Computed values

| Crystal | Symmetry | Case | Functional | avg. NN distance rNN [angstrom] | Distance between the top and bottom atomic planes of the slab [angstrom] | Minimum interatomic distance [angstrom] |
|---|---|---|---|---|---|---|
| YScInN3(11-20) slab | P3m1 | 8.4 Å film | DFT-PBE | 2.195 | 6.870 | 2.049 |
| CoAgAl4(11-20) slab | R-3m | 8.3 Å film | DFT-PBE | 2.415 | 6.628 | 2.337 |